Computed values

Sc2Te3 [Fddd]
functional: LDA
remark: doubtful: it includes the strain energy of another functional's geometry
formation energy: -1.29 eV per atom

Y3LaCa4Te8 [R-3m], S_Te (next to 3 Ca, 1 La and 2 Y), 1 in every 16 substituted
functional: BEEF-vdW
remark: doubtful: it includes the strain energy of another functional's geometry
substitution energy: -1.00 eV

InRuBa2O6 [Fm-3m], Cl_O, 1 in every 18 substituted
functional: WC
remark: not the ground state; doubtful: it includes the strain energy of another functional's geometry
substitution energy: 2.09 eV

HfSb [P213]
functional: BEEF-vdW
density of states within about 0.4 eV of the Fermi level: 0.420 states/eV per atom

Al7P4As3 [Cm], neutral Vac_Al (site 1 of 7), cell size N_atoms = 42
functional: HSE12s
computed widest gap near the Fermi level: 0.818 eV
computed gap between filled and empty levels: 0.709 eV
net spin moment of the cell: 3 μB
largest spin moment on one atom: 0.303 μB

TeO3 [R-3c], P_O, 1 in every 24 substituted
functional: r2SCAN
net spin moment of the cell: 1 μB
largest spin moment on one atom: 0.084 μB

ZnLa2Ge [Fm-3m], neutral H_i, 32-atom supercell, elemental reference states
functional: PET-OMAD-S (machine-learned potential)
formation energy: -0.32 eV

SnKH [P-1], In_Sn, 1 in every 12 substituted
functional: r2SCAN+D3(BJ)
substitution energy: 0.55 eV

Sn3ZnAu3 [R-3], (11-20) face, thickness t = 7.9 Å
functional: HSE06
work function: 4.30 eV

Al7AgLa2 [P4mm], neutral Vac_Ag, cell size N_atoms = 40
functional: SCAN+rVV10
density of states within about 0.4 eV of the Fermi level: 0.339 states/eV per atom

MgBePb2P4 [I-4]
functional: r2SCAN
hole mass (harmonic mean over directions): 0.172 m_e
shear modulus (Hill average): 33.62 GPa
Young's modulus (Hill average): 85.39 GPa
elastic constant C11: 88.02 GPa
elastic constant C12: 47.94 GPa
elastic constant C13: 46.38 GPa

ordered In0.375Ga0.125Al0.5Sb [Pm], neutral Vac_Sb (site 3 of 8), cell size N_atoms = 32
functional: HSE06
computed gap between filled and empty levels: 0.000 eV

MgZnSiGeP4 [I-4]
functional: r2SCAN
elastic Debye temperature: 452.9 K

Cu6Pt2Mn [C2/m], (1 0 0) face, thickness t = 15.8 Å
functional: PBEsol
remark: not the ground state
density of states within about 0.2 eV of the Fermi level: 0.431 states/eV per atom
spin polarisation near the Fermi level: -8.43 %
largest spin moment on one atom: 3.504 μB

SrO3 [Aea2]
functional: MACE-MPA-0+D3(BJ) (machine-learned potential)
shear modulus (Hill average): 19.79 GPa
Young's modulus (Hill average): 54.09 GPa
Poisson's ratio (Hill average): 0.367
longitudinal speed of sound in a polycrystal: 4.914 km/s
transverse speed of sound in a polycrystal: 2.253 km/s
elastic Debye temperature: 310.4 K

AlTi3N2 MAX phase, Mn_Ti (6-fold site), 1 in every 24 substituted
functional: PBEsol
density of states within about 0.4 eV of the Fermi level: 0.469 states/eV per atom
spin polarisation near the Fermi level: 3.12 %
net spin moment of the cell: 2.348 μB
largest spin moment on one atom: 2.654 μB